DFT results

Q: What does MACE-MPA-0 (machine-learned potential) give for the (112̄0) AlGa₃N₄ surface in P3m1 (6.3 Å film)?
A: The surface energy is 1.7 J/m2.

Q: What does HSE06@PBE give for the (11-20) surface of NaNCO in R3m (5.2 Å film)?
A: The ionization potential is 7.0 eV.

Task: estimate the r²SCAN result for Rb₂TeBrCl₅ in I4mm.
Answer: volume 31 Å³/atom

Q: What does GGA-PBE give for neutral V_{Li} in LiBr in P6₃/mmc (48-atom cell)?
A: The mean outward shift of the defect site's first shell of neighbours is 0.090 Å and the largest shift of a host atom is 0.256 Å.

Task: estimate the HSE result for a neutral Se vacancy in Cd3SSeTe in P3m1 (under -1.5% of biaxial strain in the (0001) plane (on the ordered crystal's own axes), 24-atom cell).
Answer: theoretical widest gap near the Fermi level 1.131 eV and theoretical gap between filled and empty levels 1.131 eV

Q: What does GGA-PBE give for a 2D sheet of MoS₂?
A: The electron affinity is 4.1 eV.

Task: estimate the optB88-vdW result for a sheet of 1T-TiSe2 in P-3m1 (2 layers).
Answer: work function 5.7 eV

Task: estimate the r²SCAN result for a thin (101̄0)-oriented layer of ZnTe (about 7 Å thick).
Answer: theoretical smallest direct gap 2.250 eV

Q: What does GGA-PBE give for neutral V_{Hf} in tetragonal HfO₂ (under +1% of biaxial strain in the (001) plane, 24-atom cell)?
A: The net spin moment of the cell is 4 μB.

Task: estimate the PBE+U result for Cr₄CdMgSe₈ in F4̄3m.
Answer: electron effective mass 0.50 m_e

Q: What does PBE+D3(BJ) give for a thin (101̄0)-oriented layer of MgO (about 14 Å thick)?
A: The ionization potential is 5.4 eV.

Q: What does GGA-PBEsol give for the (100) Fe₅Mn surface in P2/m (7.2 Å film) (remark: doubtful)?
A: The surface energy is 3.2 J/m2.

Q: What does GGA-PBEsol give for neutral Yᵢ in InAlY₂N₄ in R3m (32-atom cell)?
A: The largest shift of a host atom is 2.225 Å.

Q: What does GGA-PBEsol give for CdZn₂S₃ in Cmc2₁?
A: The volume is 21 Å³/atom.

Q: What does BLYP give for the (110) PtMnSb surface in F4̄3m (8.8 Å film) (remark: doubtful: it includes the strain energy of another functional's geometry)?
A: The surface energy is 0.6 J/m2.

Q: What does HSE06@PBE give for zinc-blende ZnS?
A: The theoretical smallest direct gap is 3.152 eV.
Experimentally, it has a band gap of 3.7 eV (zinc blende).